We ran r2SCAN+rVV10 on LaTbNBr3 (space group C2/m) and found that its electric field gradient V_zz at La is 10.0 ×10²¹ V/m², its asymmetry parameter of the electric field gradient at La is 0.95, its absolute value of the nuclear quadrupole coupling constant of lanthanum is 50.0 MHz, its highest ν_NQR(La) is 9.66 MHz, its electric field gradient V_zz at N is 1.56 ×10²¹ V/m² and its asymmetry parameter of the electric field gradient at N is 0.15.
When Cs2ThPu3O12 (space group R-3) is calculated with r2SCAN+U, the electric field gradient V_zz at Cs is -0.91 ×10²¹ V/m², the asymmetry parameter of the electric field gradient at Cs is 0.00, the absolute value of the nuclear quadrupole coupling constant of cesium is 0.075 MHz, the highest ν_NQR(Cs) is 0.016 MHz, the electric field gradient V_zz at Th is 2.41 ×10²¹ V/m² and the asymmetry parameter of the electric field gradient at Th is 0.00.
We ran r2SCAN on Sc4Pd2CuGa (space group R-3m) and found that its electric field gradient V_zz at Pd is -0.62 ×10²¹ V/m², its asymmetry parameter of the electric field gradient at Pd is 0.00, its absolute value of the nuclear quadrupole coupling constant of palladium is 9.95 MHz, its highest ν_NQR(Pd) is 2.98 MHz, its electric field gradient V_zz at Cu is 0.02 ×10²¹ V/m² and its electric field gradient V_zz at Ga is -0.68 ×10²¹ V/m².
When CsUV3O11 (space group P2_1/c) is calculated with r2SCAN+rVV10, the electric field gradient V_zz at Cs is -3.96 ×10²¹ V/m², the asymmetry parameter of the electric field gradient at Cs is 0.72, the absolute value of the nuclear quadrupole coupling constant of cesium is 0.328 MHz, the highest ν_NQR(Cs) is 0.067 MHz, the electric field gradient V_zz at U is 81.9 ×10²¹ V/m² and the asymmetry parameter of the electric field gradient at U is 0.09.
We ran r2SCAN+rVV10 on Ag3Cd2Cl8 (space group C2/m) and found that its electric field gradient V_zz at Cd is 3.35 ×10²¹ V/m² and its asymmetry parameter of the electric field gradient at Cd is 0.57.
When Ca2TiPd3As4 (space group P-4m2) is calculated with r2SCAN, the electric field gradient V_zz at Ca is 0.74 ×10²¹ V/m², the asymmetry parameter of the electric field gradient at Ca is 0.22, the absolute value of the nuclear quadrupole coupling constant of calcium is 0.726 MHz, the highest ν_NQR(Ca) is 0.155 MHz, the electric field gradient V_zz at Ti is 1.64 ×10²¹ V/m² and the asymmetry parameter of the electric field gradient at Ti is 0.00.
We ran r2SCAN+U on Pb3FeF9·H2O (space group P-1) and found that its electric field gradient V_zz at Fe is 1.37 ×10²¹ V/m², its asymmetry parameter of the electric field gradient at Fe is 0.53, its electric field gradient V_zz at O is -12.9 ×10²¹ V/m², its asymmetry parameter of the electric field gradient at O is 0.85, its absolute value of the nuclear quadrupole coupling constant of oxygen is 8.00 MHz and its highest ν_NQR(O) is 2.17 MHz.
When B2S2O9 (space group C2) is calculated with r2SCAN+rVV10, the electric field gradient V_zz at B is -1.16 ×10²¹ V/m², the asymmetry parameter of the electric field gradient at B is 0.05, the absolute value of the nuclear quadrupole coupling constant of boron is 1.14 MHz, the highest ν_NQR(B) is 0.571 MHz, the electric field gradient V_zz at S is -5.68 ×10²¹ V/m² and the asymmetry parameter of the electric field gradient at S is 0.21.
We ran r2SCAN on HfTi2Ru (space group Immm) and found that its electric field gradient V_zz at Hf is -15.1 ×10²¹ V/m², its asymmetry parameter of the electric field gradient at Hf is 0.50, its absolute value of the nuclear quadrupole coupling constant of hafnium is 1231 MHz, its highest ν_NQR(Hf) is 257 MHz, its electric field gradient V_zz at Ti is 2.67 ×10²¹ V/m² and its asymmetry parameter of the electric field gradient at Ti is 0.19.
We ran r2SCAN on La2Zn3Ga4Al (space group P-4m2) and found that its electric field gradient V_zz at La is 5.65 ×10²¹ V/m², its asymmetry parameter of the electric field gradient at La is 0.16, its absolute value of the nuclear quadrupole coupling constant of lanthanum is 28.1 MHz, its highest ν_NQR(La) is 6.01 MHz, its electric field gradient V_zz at Al is -1.80 ×10²¹ V/m² and its asymmetry parameter of the electric field gradient at Al is 0.00.
We ran r2SCAN on Ti2CoCu (space group P4/mmm) and found that its electric field gradient V_zz at Ti is 0.00 ×10²¹ V/m², its electric field gradient V_zz at Co is -0.01 ×10²¹ V/m², its electric field gradient V_zz at Cu is 0.20 ×10²¹ V/m², its asymmetry parameter of the electric field gradient at Cu is 0.00, its absolute value of the nuclear quadrupole coupling constant of copper is 1.04 MHz and its highest ν_NQR(Cu) is 0.519 MHz.
We ran r2SCAN on NaCr3Se3 (space group P63/m) and found that its electric field gradient V_zz at Na is 0.033 ×10²¹ V/m², its asymmetry parameter of the electric field gradient at Na is 0.00, its absolute value of the nuclear quadrupole coupling constant of sodium is 0.082 MHz, its highest ν_NQR(Na) is 0.041 MHz, its electric field gradient V_zz at Cr is 2.66 ×10²¹ V/m² and its asymmetry parameter of the electric field gradient at Cr is 0.94.
When Ba4PbZr3O12 (space group Im-3m) is calculated with r2SCAN, the electric field gradient V_zz at Ba is 1.59 ×10²¹ V/m², the asymmetry parameter of the electric field gradient at Ba is 0.00, the absolute value of the nuclear quadrupole coupling constant of barium is 9.09 MHz, the highest ν_NQR(Ba) is 4.54 MHz, the electric field gradient V_zz at Pb is 0.00 ×10²¹ V/m² and the electric field gradient V_zz at Zr is 0.92 ×10²¹ V/m².
We ran r2SCAN on Pt5Al2Si (space group Pbam) and found that its electric field gradient V_zz at Al is 1.96 ×10²¹ V/m², its asymmetry parameter of the electric field gradient at Al is 0.08, its absolute value of the nuclear quadrupole coupling constant of aluminum is 6.95 MHz, its highest ν_NQR(Al) is 2.08 MHz, its electric field gradient V_zz at Si is 3.59 ×10²¹ V/m² and its asymmetry parameter of the electric field gradient at Si is 0.61.
We ran r2SCAN on FeRh6B3 (space group Cm) and found that its electric field gradient V_zz at Fe is -1.50 ×10²¹ V/m² and its asymmetry parameter of the electric field gradient at Fe is 0.85.
When Cs2Rb3AuP2 (space group P6_3/mmc) is calculated with r2SCAN+rVV10, the electric field gradient V_zz at Cs is -2.81 ×10²¹ V/m², the asymmetry parameter of the electric field gradient at Cs is 0.00, the absolute value of the nuclear quadrupole coupling constant of cesium is 0.233 MHz, the highest ν_NQR(Cs) is 0.050 MHz, the electric field gradient V_zz at P is 2.33 ×10²¹ V/m² and the asymmetry parameter of the electric field gradient at P is 0.00.
We ran r2SCAN on Ba2F5 (space group Ibam) and found that its electric field gradient V_zz at Ba is 4.58 ×10²¹ V/m², its asymmetry parameter of the electric field gradient at Ba is 0.42, its absolute value of the nuclear quadrupole coupling constant of barium is 26.2 MHz and its highest ν_NQR(Ba) is 13.5 MHz.
When K3Na(SO4)2 (space group P-3m1) is calculated with r2SCAN, the electric field gradient V_zz at Na is -0.039 ×10²¹ V/m², the asymmetry parameter of the electric field gradient at Na is 0.00, the absolute value of the nuclear quadrupole coupling constant of sodium is 0.099 MHz, the highest ν_NQR(Na) is 0.049 MHz, the electric field gradient V_zz at S is -1.52 ×10²¹ V/m² and the asymmetry parameter of the electric field gradient at S is 0.00.
When Y3Mg3Pd2Au (space group P-62m) is calculated with r2SCAN, the electric field gradient V_zz at Y is 2.01 ×10²¹ V/m², the asymmetry parameter of the electric field gradient at Y is 0.53, the electric field gradient V_zz at Mg is 0.42 ×10²¹ V/m², the asymmetry parameter of the electric field gradient at Mg is 0.69, the absolute value of the nuclear quadrupole coupling constant of magnesium is 2.00 MHz and the highest ν_NQR(Mg) is 0.557 MHz.
We ran r2SCAN+rVV10 on Cs3Na3MgI8 (space group R-3m) and found that its electric field gradient V_zz at Cs is -9.23 ×10²¹ V/m², its asymmetry parameter of the electric field gradient at Cs is 0.16, its absolute value of the nuclear quadrupole coupling constant of cesium is 0.765 MHz, its highest ν_NQR(Cs) is 0.164 MHz, its electric field gradient V_zz at Na is 0.23 ×10²¹ V/m² and its asymmetry parameter of the electric field gradient at Na is 0.03.
We ran r2SCAN on SrMg2S3 (space group P-3m1) and found that its electric field gradient V_zz at Sr is -3.72 ×10²¹ V/m², its asymmetry parameter of the electric field gradient at Sr is 0.00, its absolute value of the nuclear quadrupole coupling constant of strontium is 27.4 MHz, its highest ν_NQR(Sr) is 4.57 MHz, its electric field gradient V_zz at Mg is 0.23 ×10²¹ V/m² and its asymmetry parameter of the electric field gradient at Mg is 0.00.
We ran r2SCAN on Ta5Ru6Sb (space group Immm) and found that its electric field gradient V_zz at Sb is -4.92 ×10²¹ V/m², its asymmetry parameter of the electric field gradient at Sb is 0.43, its absolute value of the nuclear quadrupole coupling constant of antimony is 64.7 MHz and its highest ν_NQR(Sb) is 18.8 MHz.
We ran r2SCAN+rVV10 on AgNb2S4 (space group P3m1) and found that its electric field gradient V_zz at Ag is -11.2 ×10²¹ V/m² and its asymmetry parameter of the electric field gradient at Ag is 0.00.
We ran r2SCAN+rVV10 on C15H19NO2S (space group P-1) and found that its electric field gradient V_zz at N is -10.9 ×10²¹ V/m², its asymmetry parameter of the electric field gradient at N is 0.03, its absolute value of the nuclear quadrupole coupling constant of nitrogen is 5.36 MHz, its highest ν_NQR(N) is 4.06 MHz, its electric field gradient V_zz at S is 2.11 ×10²¹ V/m² and its asymmetry parameter of the electric field gradient at S is 0.50.